crystal & system & functional & remark & thermochemical threshold at 0 K [eV] \\
\hline
gas-phase ion-pair formation e⁻ + Sc(iPr)Cl2 → Sc(iPr)Cl⁺ + Cl⁻ + e⁻ & - & B2GP-PLYP-D3(BJ)//ωB97X-D3(BJ) & not checked against measurements & 7.69 \\
gas-phase electron-impact dissociative ionization of HfCl$_3$(hmds) to HfCl$_3$⁺ + hmds, with 2 electrons outgoing & hmds: bis(trimethylsilyl)amido & r2SCAN-D4//ωB97X-D3(BJ) & not checked against measurements & 12.56 \\
gas-phase dissociative electron attachment e⁻ + Co(vtms)(CO)(NO) → Co(vtms)(CO) + NO⁻ & vtms: vinyltrimethylsilane & PBE0-D3(BJ)//ωB97X-D3(BJ) & not checked against measurements & 1.76 \\
fragmentation of an isolated Mn(CF$_3$)(CO)$_5$ molecule into Mn(CF$_3$)(CO)$_4$⁻ and CO upon electron attachment & - & B2GP-PLYP-D3(BJ)//ωB97X-D3(BJ) & not checked against measurements & -1.27 \\
gas-phase ion-pair formation e⁻ + Te(OiPr)2 → Te(OiPr)⁻ + OiPr⁺ (rearranged) + e⁻ & - & r2SCAN-D4//ωB97X-D3(BJ) & not checked against measurements & 6.17 \\
gas-phase ion-pair formation e⁻ + Cu(NEt2) → Cu⁻ + NEt2⁺ (rearranged) + e⁻ & - & CCSD(T)//ωB97X-D3(BJ) & not checked against measurements & 6.13 \\
AsCl$_2$⁻ formation by dissociative electron attachment to gas-phase AsCl$_2$(hmds), with neutral hmds as co-fragment & hmds: bis(trimethylsilyl)amido & r2SCAN-D4//ωB97X-D3(BJ) & not checked against measurements; a ground state's spin is unsure & 1.33 \\
electron-impact cracking of Cr(CO)$_4$(OH$_2$) gas to Cr(CO)$_3$(OH$_2$)⁺ + CO + 2e⁻ & - & r2SCAN-D4//ωB97X-D3(BJ) & not checked against measurements; a ground state's spin is unsure & 8.63 \\
gas-phase dissociative electron attachment e⁻ + TaO(OH)(OtBu)2 → TaO(OtBu)2⁻ + OH & - & PBE0-D3(BJ)//ωB97X-D3(BJ) & not checked against measurements & 4.49 \\
electron-impact ion-pair formation from gas-phase TeH(NiPr$_2$) yielding TeH⁻ and rearranged NiPr$_2$⁺ & - & r2SCAN-D4//ωB97X-D3(BJ) & not checked against measurements & 4.12 \\
gas-phase dissociative ionization e⁻ + YCl2(OSiMe3) → YCl(OSiMe3) + Cl⁺ + 2 e⁻ & - & PBE0-D3(BJ)//ωB97X-D3(BJ) & not checked against measurements & 18.19 \\
the gas-phase dissociative electron attachment e⁻ + MnCp(CO)(PF3) → Mn(CO)(PF3)⁻ + Cp & - & B2GP-PLYP-D3(BJ)//ωB97X-D3(BJ) & not checked against measurements; the double hybrid and the other functionals disagree; a ground state's spin is unsure; spin-contaminated & 3.36 \\
the gas-phase dissociative electron attachment e⁻ + Mn(OH)(hfac) → Mn(OH) + hfac⁻ & hfac: hexafluoroacetylacetonato & r2SCAN-D4//ωB97X-D3(BJ) & not checked against measurements & 0.56 \\
gas-phase dissociative ionization e⁻ + GaH2(NMe2) → GaH2 + NMe2⁺ (rearranged) + 2 e⁻ & - & r2SCAN-D4//ωB97X-D3(BJ) & not checked against measurements & 9.21 \\
the gas-phase dissociative electron attachment e⁻ + CrO2Et2 → Cr(O)Et2 + O⁻ & - & ωB97M-V//ωB97X-D3(BJ) & not checked against measurements; unsure, as CCSD(T) disagrees; the double hybrid and the other functionals disagree & 3.39 \\
gas-phase electron-impact dissociative ionization NbF$_4$Cl + e⁻ → F⁺ + NbF$_3$Cl + 2e⁻ & - & CCSD(T)//ωB97X-D3(BJ) & not checked against measurements & 22.47 \\
the gas-phase dissociative ionization e⁻ + GaCl2(hfac) → GaCl2⁺ + hfac + 2 e⁻ & hfac: hexafluoroacetylacetonato & PBE0-D3(BJ)//ωB97X-D3(BJ) & not checked against measurements & 12.47 \\
gas-phase dissociative electron attachment e⁻ + SiMe2(OEt)2 → SiMe2(OEt) + OEt⁻ & - & CCSD(T)//ωB97X-D3(BJ) & not checked against measurements & 3.61 \\
reaction SbCl$_2$(NiPr$_2$)(g) + e⁻ → SbCl(NiPr$_2$)⁺(g) + Cl⁻(g) + e⁻ & - & ωB97M-V//ωB97X-D3(BJ) & not checked against measurements & 6.59 \\
gas-phase dissociative electron attachment e⁻ + PtCl2(cod) → PtCl(cod)⁻ (rearranged) + Cl & cod: 1,5-cyclooctadiene & ωB97M-V//ωB97X-D3(BJ) & not checked against measurements & 1.86 \\
the gas-phase dissociative ionization e⁻ + Co(CF3)(CO)4 → Co(CO)4 + CF3⁺ + 2 e⁻ & - & B2GP-PLYP-D3(BJ)//ωB97X-D3(BJ) & not checked against measurements; the double hybrid and the other functionals disagree; spin-contaminated & 12.08 \\
gas-phase dissociative ionization e⁻ + SbMe2(NEt2) → SbMe2⁺ + NEt2 + 2 e⁻ & - & CCSD(T)//ωB97X-D3(BJ) & not checked against measurements & 9.76 \\
the gas-phase dissociative electron attachment e⁻ + Mo(CO)(NH3) → Mo(NH3)⁻ (as loosely held pieces) + CO & - & ωB97M-V//ωB97X-D3(BJ) & not checked against measurements & 0.58 \\
the gas-phase dissociative electron attachment e⁻ + BCl2(OtBu) → BCl2⁻ + OtBu & - & CCSD(T)//ωB97X-D3(BJ) & not checked against measurements & 4.45 \\